First-principles data

crystal & case & theory & result \\
\hline
gaseous V(NEtMe)4⁻ & anion of: tetrakis(ethylmethylamido)vanadium & ωB97M-V//ωB97X-D3(BJ) & ground-state spin multiplicity (2S + 1) 3 \\
gaseous MoMe(CO)2⁺ & cation of: dicarbonyl(methyl)molybdenum & ωB97M-V//ωB97X-D3(BJ) & ground-state spin multiplicity (2S + 1) 3 \\
gaseous TaHCp2 & - & ωB97M-V//ωB97X-D3(BJ) & spin multiplicity of the ground state 3 \\
gaseous IrHCl4 & - & ωB97M-V//ωB97X-D3(BJ) & spin multiplicity of the ground state 3 \\